Relaxed structures from a DFT study of the gas-phase protolysis SiH2I2 + PH3 → PH2SiHI2 + H2

They can include metastable forms and fragments. Learned potentials proposed many of the starting structures.

A free molecule (3 H, 2 I, 1 P and 1 Si atoms, singlet), relaxed in ωB97X-D3(BJ):
7
pbc="F F F"
P 0.421 -0.004 -1.496
H 1.407 0.979 -1.211
H -0.601 0.943 -1.774
Si -0.176 -0.185 0.638
H -0.398 1.087 1.356
I 1.581 -1.38 1.781
I -2.235 -1.44 0.707
